Simulation summary

DFT-r2SCAN run on alpha-calcium difluoride, +0.5% biaxial strain parallel to (111) finished: lowest Γ-point phonon frequency excluding acoustic modes (imaginary reported as negative) = 254.3 cm⁻¹, average ε∞ = 2.189 [measured: unstrained CaF2 (fluorite, Fm-3m): electronic permittivity = 2.06 (at optical frequencies)]
MACE-MPA-0 (machine-learned potential) run on CdHgSeTe (R3m, #160) finished: lowest Γ-point phonon frequency excluding acoustic modes (imaginary reported as negative) = 29.40 cm⁻¹